Relaxed structures from a DFT study of Ge on Ir's site at the 1/2⟨110⟩ 60° dislocation in Ir (Fm-3m)

They can include metastable forms and reference structures, such as a clean host or a free molecule. Learned potentials proposed many of the starting structures, and made any amorphous part.

The defect in the dipole's cell (GeIr629), relaxed in PBEsol with the first 420 atoms held:
630
Lattice="41.2196 0 -0.6772 1.2199 26.5685 0.7014 0 0 8.1259" pbc="T T T"
Ir 34.02 0.874 -0.262
Ir 29.19 1.041 -0.292
Ir 24.336 1.26 -0.314
Ir 35.643 3.057 -0.193
Ir 30.854 3.17 -0.224
Ir 26.027 3.374 -0.24
Ir 32.51 5.323 -0.163
Ir 27.737 5.492 -0.171
Ir 22.82 5.698 -0.175
Ir 40.429 3.069 -0.131
Ir 37.247 5.254 -0.142
Ir 34.148 7.5 -0.118
Ir 38.822 7.468 -0.115
Ir 29.502 7.641 -0.119
Ir 24.94 7.872 -0.109
Ir 20.484 8.04 -0.073
Ir 35.735 9.694 -0.085
Ir 31.114 9.81 -0.072
Ir 26.536 10.019 -0.053
Ir 16.011 7.983 0.024
Ir 21.998 10.23 -0.01
Ir 32.693 11.983 -0.032
Ir 28.119 12.183 -0.007
Ir 23.564 12.403 0.025
Ir 29.71 14.351 0.036
Ir 17.475 10.246 0.074
Ir 19.005 12.484 0.07
Ir 25.146 14.57 0.064
Ir 15.953 14.682 0.139
Ir 20.551 14.695 0.09
Ir 31.289 16.51 0.081
Ir 26.728 16.74 0.107
Ir 22.118 16.889 0.12
Ir 32.864 18.65 0.14
Ir 12.946 10.178 0.213
Ir 14.444 12.432 0.158
Ir 28.342 18.902 0.157
Ir 23.715 19.074 0.159
Ir 30.177 21.048 0.21
Ir 25.382 21.24 0.206
Ir 11.497 7.925 0.259
Ir 31.897 23.159 0.285
Ir 27.056 23.379 0.269
Ir 28.732 25.497 0.338
Ir 23.893 25.694 0.313
Ir 33.594 25.281 0.363
Ir 2.274 7.549 0.544
Ir 6.922 7.704 0.468
Ir 3.997 3.19 0.607
Ir 0.762 5.301 0.563
Ir 5.506 5.436 0.586
Ir 8.803 3.365 0.669
Ir 10.305 5.602 0.677
Ir 12.145 1.304 0.775
Ir 17.028 1.386 0.948
Ir 13.699 3.519 0.879
Ir 21.9 1.357 1.022
Ir 18.641 3.585 1.041
Ir 31.609 0.943 1.074
Ir 26.766 1.15 1.052
Ir 33.252 3.097 1.143
Ir 28.447 3.265 1.122
Ir 23.597 3.489 1.104
Ir 15.245 5.711 1.092
Ir 38.034 3.048 1.187
Ir 34.88 5.274 1.2
Ir 39.614 5.263 1.228
Ir 30.131 5.398 1.186
Ir 25.317 5.599 1.183
Ir 20.22 5.746 1.175
Ir 36.484 7.469 1.239
Ir 41.159 7.496 1.235
Ir 31.819 7.558 1.235
Ir 27.206 7.746 1.238
Ir 18.258 8.008 1.315
Ir 22.705 7.995 1.259
Ir 33.421 9.737 1.276
Ir 28.818 9.905 1.289
Ir 24.265 10.141 1.319
Ir 34.992 11.925 1.309
Ir 30.401 12.073 1.334
Ir 19.733 10.259 1.379
Ir 25.842 12.299 1.363
Ir 21.284 12.469 1.398
Ir 31.987 14.239 1.375
Ir 27.432 14.466 1.405
Ir 22.851 14.649 1.43
Ir 13.752 7.978 1.495
Ir 15.216 10.219 1.49
Ir 16.726 12.467 1.462
Ir 13.652 14.636 1.533
Ir 18.251 14.704 1.465
Ir 29.015 16.632 1.451
Ir 24.428 16.827 1.468
Ir 15.171 16.891 1.512
Ir 19.802 16.921 1.481
Ir 30.62 18.785 1.506
Ir 26.037 19 1.513
Ir 16.707 19.131 1.51
Ir 21.382 19.122 1.511
Ir 13.537 21.285 1.504
Ir 18.272 21.353 1.531
Ir 15.081 23.522 1.514
Ir 11.82 25.629 1.454
Ir 12.154 12.372 1.579
Ir 32.638 20.94 1.566
Ir 27.77 21.151 1.564
Ir 23.007 21.306 1.554
Ir 29.471 23.274 1.63
Ir 24.653 23.467 1.613
Ir 19.867 23.557 1.579
Ir 16.652 25.742 1.564
Ir 21.483 25.749 1.647
Ir 9.222 7.81 1.74
Ir 10.664 10.097 1.656
Ir 31.159 25.386 1.703
Ir 26.309 25.604 1.682
Ir 1.602 3.119 1.934
Ir 3.131 5.362 1.928
Ir 4.603 7.618 1.871
Ir 6.399 3.274 1.99
Ir 7.892 5.521 1.958
Ir 9.719 1.218 2.072
Ir 11.224 3.461 2.081
Ir 14.583 1.353 2.225
Ir 19.468 1.397 2.347
Ir 16.165 3.555 2.34
Ir 12.782 5.647 2.277
Ir 34.02 0.874 2.447
Ir 29.19 1.041 2.416
Ir 24.336 1.26 2.395
Ir 21.138 3.581 2.435
Ir 35.643 3.057 2.515
Ir 30.854 3.17 2.485
Ir 26.027 3.374 2.469
Ir 32.51 5.323 2.546
Ir 27.737 5.492 2.538
Ir 17.706 5.741 2.507
Ir 22.82 5.698 2.534
Ir 40.429 3.069 2.577
Ir 37.247 5.254 2.567
Ir 34.148 7.5 2.59
Ir 38.822 7.468 2.594
Ir 29.502 7.641 2.589
Ir 24.94 7.872 2.6
Ir 20.484 8.04 2.636
Ir 35.735 9.694 2.624
Ir 31.114 9.81 2.636
Ir 16.011 7.983 2.732
Ir 26.536 10.019 2.656
Ir 21.998 10.23 2.698
Ir 32.693 11.983 2.677
Ir 28.119 12.183 2.702
Ir 23.564 12.403 2.733
Ir 29.71 14.351 2.745
Ir 17.475 10.246 2.783
Ir 19.005 12.484 2.778
Ir 25.146 14.57 2.772
Ir 15.953 14.682 2.848
Ir 20.551 14.695 2.799
Ir 31.289 16.51 2.79
Ir 26.728 16.74 2.816
Ir 17.486 16.921 2.847
Ir 22.118 16.889 2.828
Ir 32.864 18.65 2.849
Ir 12.688 23.464 2.837
Ir 12.946 10.178 2.922
Ir 14.444 12.432 2.867
Ir 28.342 18.902 2.866
Ir 14.371 19.093 2.871
Ir 19.045 19.142 2.863
Ir 23.715 19.074 2.867
Ir 30.177 21.048 2.919
Ir 25.382 21.24 2.915
Ir 15.905 21.333 2.87
Ir 20.639 21.343 2.898
Ir 17.475 23.554 2.904
Ir 14.233 25.7 2.857
Ir 11.497 7.925 2.968
Ir 31.897 23.159 2.993
Ir 27.056 23.379 2.977
Ir 22.258 23.529 2.953
Ir 28.732 25.497 3.046
Ir 23.893 25.694 3.022
Ir 19.07 25.762 2.969
Ir 33.594 25.281 3.072
Ir 6.922 7.704 3.177
Ir 3.997 3.19 3.316
Ir 0.762 5.301 3.272
Ir 5.506 5.436 3.295
Ir 2.274 7.549 3.253
Ir 8.803 3.365 3.377
Ir 10.305 5.602 3.386
Ir 12.145 1.304 3.484
Ir 13.699 3.519 3.587
Ir 17.028 1.386 3.657
Ir 21.9 1.357 3.731
Ir 18.641 3.585 3.749
Ir 31.609 0.943 3.783
Ir 26.766 1.15 3.761
Ir 28.447 3.265 3.831
Ir 23.597 3.489 3.813
Ir 15.245 5.711 3.801
Ir 38.034 3.048 3.895
Ir 33.252 3.097 3.852
Ir 34.88 5.274 3.908
Ir 39.614 5.263 3.937
Ir 30.131 5.398 3.894
Ir 25.317 5.599 3.892
Ir 20.22 5.746 3.883
Ir 36.484 7.469 3.947
Ir 41.159 7.496 3.944
Ir 31.819 7.558 3.943
Ir 27.206 7.746 3.947
Ir 18.258 8.008 4.023
Ir 22.705 7.995 3.968
Ir 33.421 9.737 3.985
Ir 28.818 9.905 3.998
Ir 24.265 10.141 4.028
Ir 34.992 11.925 4.018
Ir 30.401 12.073 4.043
Ir 19.733 10.259 4.088
Ir 25.842 12.299 4.071
Ir 21.284 12.469 4.106
Ir 31.987 14.239 4.084
Ir 27.432 14.466 4.114
Ir 22.851 14.649 4.139
Ir 13.752 7.978 4.203
Ir 15.216 10.219 4.199
Ir 16.726 12.467 4.17
Ir 13.652 14.636 4.241
Ir 18.251 14.704 4.174
Ir 29.015 16.632 4.16
Ir 24.428 16.827 4.177
Ir 15.171 16.891 4.221
Ir 19.802 16.921 4.19
Ir 30.62 18.785 4.215
Ir 26.037 19 4.222
Ir 16.707 19.132 4.218
Ir 21.382 19.122 4.219
Ir 13.537 21.285 4.213
Ir 18.272 21.353 4.239
Ir 15.081 23.522 4.222
Ir 11.82 25.629 4.163
Ir 12.154 12.372 4.288
Ir 32.638 20.94 4.275
Ir 27.77 21.151 4.273
Ir 23.007 21.306 4.263
Ir 29.471 23.274 4.339
Ir 24.653 23.467 4.322
Ir 19.867 23.557 4.287
Ir 16.652 25.742 4.273
Ir 9.222 7.81 4.449
Ir 10.664 10.097 4.365
Ir 31.159 25.386 4.411
Ir 26.309 25.604 4.39
Ir 21.483 25.749 4.355
Ir 1.602 3.119 4.642
Ir 3.131 5.362 4.637
Ir 4.603 7.618 4.579
Ir 6.399 3.274 4.699
Ir 7.892 5.521 4.667
Ir 9.719 1.218 4.78
Ir 11.224 3.461 4.79
Ir 14.583 1.353 4.933
Ir 16.165 3.555 5.048
Ir 12.782 5.647 4.985
Ir 29.19 1.041 5.125
Ir 24.336 1.26 5.103
Ir 19.468 1.397 5.056
Ir 21.138 3.581 5.144
Ir 34.02 0.874 5.156
Ir 35.643 3.057 5.224
Ir 30.854 3.17 5.194
Ir 26.027 3.374 5.178
Ir 27.737 5.492 5.246
Ir 17.706 5.741 5.216
Ir 22.82 5.698 5.243
Ir 40.429 3.069 5.286
Ir 32.51 5.323 5.254
Ir 37.247 5.254 5.275
Ir 34.148 7.5 5.299
Ir 38.822 7.468 5.302
Ir 29.502 7.641 5.298
Ir 24.94 7.872 5.308
Ir 20.484 8.04 5.344
Ir 35.735 9.694 5.333
Ir 31.114 9.81 5.345
Ir 16.011 7.983 5.441
Ir 26.536 10.019 5.365
Ir 21.998 10.23 5.407
Ir 32.693 11.983 5.385
Ir 28.119 12.183 5.411
Ir 23.564 12.403 5.442
Ir 17.475 10.246 5.492
Ir 19.005 12.484 5.487
Ir 29.71 14.351 5.454
Ir 25.146 14.57 5.481
Ir 20.551 14.695 5.508
Ir 31.289 16.51 5.499
Ir 26.728 16.74 5.525
Ir 22.118 16.889 5.537
Ir 12.688 23.464 5.546
Ir 12.946 10.178 5.63
Ir 14.444 12.432 5.576
Ir 15.953 14.682 5.556
Ir 17.486 16.921 5.556
Ir 32.864 18.65 5.557
Ir 28.342 18.902 5.574
Ir 14.371 19.093 5.58
Ir 19.045 19.142 5.572
Ir 23.715 19.074 5.576
Ir 30.177 21.048 5.628
Ir 25.382 21.24 5.623
Ir 15.905 21.333 5.579
Ir 20.639 21.343 5.607
Ir 17.475 23.554 5.613
Ir 14.233 25.7 5.565
Ir 11.497 7.925 5.676
Ir 31.897 23.159 5.702
Ir 27.056 23.379 5.686
Ir 22.258 23.529 5.662
Ir 23.893 25.694 5.73
Ir 19.07 25.762 5.678
Ir 33.594 25.281 5.78
Ir 28.732 25.497 5.755
Ir 6.922 7.704 5.885
Ir 3.997 3.19 6.024
Ir 0.762 5.301 5.981
Ir 5.506 5.436 6.003
Ir 2.274 7.549 5.961
Ir 8.803 3.365 6.086
Ir 10.305 5.602 6.094
Ir 12.145 1.304 6.192
Ir 13.699 3.519 6.296
Ir 17.028 1.386 6.366
Ir 21.9 1.357 6.439
Ir 31.609 0.943 6.492
Ir 26.766 1.15 6.47
Ir 28.447 3.265 6.539
Ir 23.597 3.489 6.521
Ir 18.641 3.585 6.458
Ir 15.245 5.711 6.509
Ir 38.034 3.048 6.604
Ir 33.252 3.097 6.561
Ir 34.88 5.274 6.617
Ir 39.614 5.263 6.645
Ir 30.131 5.398 6.603
Ir 25.317 5.599 6.6
Ir 20.22 5.746 6.592
Ir 36.484 7.469 6.656
Ir 41.159 7.496 6.652
Ir 31.819 7.558 6.652
Ir 27.206 7.746 6.655
Ir 18.258 8.008 6.732
Ir 22.705 7.995 6.677
Ir 33.421 9.737 6.694
Ir 28.818 9.905 6.707
Ir 24.265 10.141 6.737
Ir 34.992 11.925 6.726
Ir 19.733 10.259 6.796
Ir 30.401 12.073 6.752
Ir 25.842 12.299 6.78
Ir 21.284 12.469 6.815
Ir 31.987 14.239 6.792
Ir 27.432 14.466 6.823
Ir 22.851 14.649 6.848
Ir 13.752 7.978 6.912
Ir 15.216 10.219 6.908
Ir 16.726 12.467 6.879
Ir 18.251 14.704 6.882
Ir 29.015 16.632 6.869
Ir 24.428 16.827 6.886
Ir 15.171 16.891 6.929
Ir 19.802 16.921 6.899
Ir 30.62 18.785 6.923
Ir 26.037 19 6.931
Ir 16.707 19.132 6.927
Ir 21.382 19.122 6.928
Ir 13.537 21.285 6.922
Ir 18.272 21.353 6.948
Ir 15.081 23.522 6.931
Ir 11.82 25.629 6.871
Ir 12.154 12.372 6.997
Ir 13.652 14.636 6.95
Ir 32.638 20.94 6.983
Ir 27.77 21.151 6.981
Ir 23.007 21.306 6.971
Ir 29.471 23.274 7.048
Ir 24.653 23.467 7.03
Ir 19.867 23.557 6.996
Ir 16.652 25.742 6.982
Ir 10.664 10.097 7.074
Ir 31.159 25.386 7.12
Ir 26.309 25.604 7.099
Ir 21.483 25.749 7.064
Ir 9.222 7.81 7.158
Ir 3.131 5.362 7.346
Ir 4.603 7.618 7.288
Ir 1.602 3.119 7.351
Ir 6.399 3.274 7.407
Ir 7.892 5.521 7.376
Ir 9.719 1.218 7.489
Ir 11.224 3.461 7.498
Ir 14.583 1.353 7.642
Ir 12.782 5.647 7.694
Ir 19.468 1.397 7.765
Ir 16.165 3.555 7.757
Ir 21.138 3.581 7.852
Ir 17.706 5.741 7.925
Ir 17.486 16.921 8.265
Ir 14.371 19.093 8.289
Ir 19.045 19.142 8.28
Ir 15.905 21.333 8.287
Ir 20.639 21.343 8.316
Ir 12.688 23.464 8.254
Ir 17.475 23.554 8.321
Ir 14.233 25.7 8.274
Ir 22.258 23.529 8.371
Ir 19.07 25.762 8.387
Ir 38.845 0.857 -0.201
Ir 40.366 9.702 -0.108
Ir 37.294 11.905 -0.061
Ir 40.354 16.389 -0.057
Ir 38.829 14.137 -0.049
Ir 34.267 14.158 0.005
Ir 35.825 16.354 0.034
Ir 41.865 18.666 0.028
Ir 37.311 18.583 0.103
Ir 11.352 14.571 0.229
Ir 35.213 20.876 0.218
Ir 9.859 12.288 0.302
Ir 40.213 20.889 0.256
Ir 36.822 23.02 0.338
Ir 8.375 9.993 0.386
Ir 5.272 12.084 0.448
Ir 6.763 14.383 0.356
Ir 3.678 16.467 0.438
Ir 41.752 23.089 0.415
Ir 38.455 25.219 0.419
Ir 3.773 9.811 0.504
Ir 2.176 14.21 0.52
Ir 2.461 0.945 0.605
Ir 0.672 11.951 0.557
Ir 7.287 1.118 0.678
Ir 36.429 0.849 1.116
Ir 38.052 9.685 1.261
Ir 39.595 11.921 1.269
Ir 36.548 14.125 1.338
Ir 41.107 14.157 1.261
Ir 38.088 16.357 1.347
Ir 2.132 25.264 1.278
Ir 33.559 16.405 1.417
Ir 39.557 18.617 1.413
Ir 4.005 20.935 1.425
Ir 5.48 23.207 1.398
Ir 6.976 25.444 1.384
Ir 35.09 18.575 1.481
Ir 12.035 19.035 1.53
Ir 8.793 21.143 1.482
Ir 10.292 23.389 1.458
Ir 9.056 14.485 1.642
Ir 10.546 16.769 1.58
Ir 7.4 18.87 1.614
Ir 37.758 20.861 1.587
Ir 7.566 12.187 1.732
Ir 5.95 16.579 1.698
Ir 34.337 23.054 1.657
Ir 39.3 23.051 1.727
Ir 36.022 25.222 1.743
Ir 6.08 9.891 1.806
Ir 4.47 14.284 1.791
Ir 40.9 25.246 1.823
Ir 0.05 0.881 1.906
Ir 1.461 9.746 1.897
Ir 2.972 12.012 1.865
Ir 1.397 16.403 1.903
Ge 2.821 18.712 1.877
Ir 4.87 1.028 1.997
Ir 1.381 20.928 2.339
Ir 38.846 0.856 2.509
Ir 40.366 9.701 2.6
Ir 37.293 11.903 2.647
Ir 40.345 16.38 2.645
Ir 38.828 14.136 2.662
Ir 34.267 14.158 2.713
Ir 35.825 16.354 2.743
Ir 3.037 23.075 2.683
Ir 4.548 25.344 2.698
Ir 37.311 18.579 2.81
Ir 41.768 18.654 2.754
Ir 6.406 21.053 2.823
Ir 11.17 21.221 2.85
Ir 7.89 23.301 2.783
Ir 9.406 25.545 2.773
Ir 11.352 14.57 2.937
Ir 12.857 16.84 2.894
Ir 9.714 18.961 2.913
Ir 35.211 20.877 2.928
Ir 9.859 12.287 3.011
Ir 8.242 16.684 2.987
Ir 5.042 18.772 2.987
Ir 40.195 20.888 2.968
Ir 36.822 23.021 3.046
Ir 8.376 9.991 3.094
Ir 6.761 14.385 3.065
Ir 41.754 23.078 3.136
Ir 38.455 25.219 3.128
Ir 3.773 9.81 3.213
Ir 5.272 12.085 3.155
Ir 2.175 14.209 3.23
Ir 3.67 16.446 3.152
Ir 2.459 0.944 3.314
Ir 0.67 11.946 3.267
Ir 7.291 1.122 3.387
Ir 36.429 0.849 3.825
Ir 38.051 9.683 3.97
Ir 39.59 11.913 3.978
Ir 36.548 14.125 4.046
Ir 41.108 14.159 3.969
Ir 2.131 25.261 3.986
Ir 33.56 16.405 4.126
Ir 38.086 16.354 4.057
Ir 39.536 18.629 4.138
Ir 4.02 20.957 4.141
Ir 5.48 23.208 4.105
Ir 6.988 25.452 4.092
Ir 35.093 18.576 4.193
Ir 12.039 19.035 4.239
Ir 8.792 21.145 4.188
Ir 10.293 23.389 4.165
Ir 9.056 14.484 4.349
Ir 10.548 16.77 4.288
Ir 7.38 18.874 4.302
Ir 37.741 20.862 4.297
Ir 7.568 12.183 4.439
Ir 5.949 16.585 4.403
Ir 39.293 23.046 4.438
Ir 34.337 23.055 4.365
Ir 6.079 9.894 4.518
Ir 4.47 14.275 4.505
Ir 36.023 25.222 4.452
Ir 40.898 25.239 4.528
Ir 0.049 0.879 4.614
Ir 1.461 9.746 4.606
Ir 2.969 12.004 4.573
Ir 1.39 16.409 4.603
Ir 2.825 18.632 4.572
Ir 4.871 1.028 4.706
Ir 1.434 20.925 5.05
Ir 38.845 0.857 5.217
Ir 40.366 9.701 5.309
Ir 37.293 11.903 5.356
Ir 38.829 14.136 5.37
Ir 34.268 14.159 5.422
Ir 40.349 16.385 5.357
Ir 41.808 18.65 5.406
Ir 3.042 23.081 5.394
Ir 4.552 25.347 5.406
Ir 35.826 16.356 5.454
Ir 37.324 18.579 5.529
Ir 6.413 21.054 5.532
Ir 7.889 23.303 5.491
Ir 9.407 25.545 5.481
Ir 11.352 14.57 5.645
Ir 12.856 16.839 5.602
Ir 9.692 18.961 5.617
Ir 35.198 20.877 5.637
Ir 11.168 21.219 5.557
Ir 9.86 12.287 5.72
Ir 8.247 16.677 5.691
Ir 5.1 18.762 5.745
Ir 40.21 20.883 5.677
Ir 8.377 9.991 5.803
Ir 6.767 14.383 5.769
Ir 36.817 23.019 5.755
Ir 41.753 23.075 5.84
Ir 38.455 25.218 5.837
Ir 3.774 9.809 5.923
Ir 5.268 12.101 5.863
Ir 2.175 14.211 5.94
Ir 3.671 16.473 5.862
Ir 2.461 0.944 6.022
Ir 0.671 11.952 5.975
Ir 7.291 1.122 6.095
Ir 36.429 0.849 6.534
Ir 38.051 9.684 6.678
Ir 39.591 11.914 6.685
Ir 41.108 14.163 6.68
Ir 2.129 25.264 6.694
Ir 36.549 14.126 6.756
Ir 33.558 16.404 6.834
Ir 38.09 16.354 6.768
Ir 4.018 20.966 6.833
Ir 5.486 23.209 6.818
Ir 6.988 25.453 6.8
Ir 35.087 18.575 6.899
Ir 39.567 18.625 6.85
Ir 12.031 19.035 6.944
Ir 8.796 21.144 6.898
Ir 10.292 23.388 6.875
Ir 10.548 16.768 6.996
Ir 7.406 18.87 7.02
Ir 37.753 20.864 7.005
Ir 7.566 12.186 7.148
Ir 9.056 14.485 7.059
Ir 5.958 16.57 7.105
Ir 39.301 23.047 7.145
Ir 34.337 23.055 7.075
Ir 6.08 9.893 7.222
Ir 4.473 14.275 7.206
Ir 36.022 25.222 7.161
Ir 40.897 25.247 7.237
Ir 0.05 0.881 7.324
Ir 1.461 9.746 7.314
Ir 2.97 12.008 7.282
Ir 1.395 16.422 7.324
Ir 2.857 18.639 7.271
Ir 4.873 1.03 7.414
Ir 1.457 20.935 7.768
Ir 3.049 23.087 8.109
Ir 4.551 25.348 8.113
Ir 6.41 21.056 8.243
Ir 7.894 23.305 8.199
Ir 9.409 25.546 8.191
Ir 12.856 16.84 8.311
Ir 9.712 18.961 8.332
Ir 11.17 21.221 8.267
Ir 8.244 16.681 8.402
Ir 5.153 18.747 8.416
